Computed values

When barium bismuthate [R3, No. 146] is calculated with HSE, the calculated minimum direct band gap is 2.84 eV.
We ran r²SCAN on Mn2GaB2 [Cmmm] and found that its ΔEf is -0.3 eV atom⁻¹.
When the Ti6AlSb (211) surface [Pm-3, No. 200] is calculated with GGA-PBEsol, the E_surf is 1.9 J/m².
We ran r²SCAN on the (111) surface of Nb36GaSi23 [Pmm2] and found that its E_surf is 2.4 J/m².
We ran r²SCAN on ZrCu4Si2 [P42/mnm, No. 136] and found that its net magnetization is 0.0 Bohr magnetons per atom.
We ran r²SCAN on CuMnHfSe4 [Imma, No. 74] and found that its ΔEf is -1.0 eV atom⁻¹.
We ran r2SCAN+rVV10 on AgOF [Immm] and found that its compression modulus is 52 GPa.
When PbSnTe2 [R-3m, No. 166] is calculated with HSE, the calculated band-gap energy is 0.7 eV.
When ordered ZnSe0.25S0.75 [R3m, No. 160] is calculated with HSE, the calculated minimum direct band gap is 2.73 eV and the calculated band gap in the presence of spin-orbit coupling is 2.60 eV.
When the (110) surface plane of red lead (Pb3O4) is calculated with r²SCAN, the valence band maximum below the vacuum level is 5.2 eV.
We ran r²SCAN on a neutral missing antimony atom (V_Sb) in SrRh6Sb4 [P-6m2, No. 187] and found that its vacancy-induced change in total magnetic moment is 0.00 μ_B.
We ran r2SCAN+rVV10 on Sn3Sb2Te6 [R-3m, No. 166] (no spin) and found that its D_calc is 6.35 g/cc, its cohesive energy per atom is 3.02 eV atom⁻¹ and its DOS at EF is 0.041 per eV per atom.
When ZnV2O4 [I41/a, No. 88] is calculated with r2SCAN+U, the net magnetization is 0.0 Bohr magnetons per atom.
We ran r²SCAN on a sulfur interstitial defect (S_i) in Sc3C4 [P4/mnc, No. 128] and found that its interstitial sulfur binding energy is -1.70 eV, its effective volume of one added sulfur atom is 20.9 Å³ and its change in total cell magnetisation on addition of one sulfur atom is 0.00 μ_B.
When NaTlS3 [Cm, No. 8] is calculated with r2SCAN+rVV10, the net magnetization is 0.0 Bohr magnetons per atom.
When InTi8Nb8Sb7O48 [P1] is calculated with r2SCANh, the calculated band-gap energy is 3.0 eV.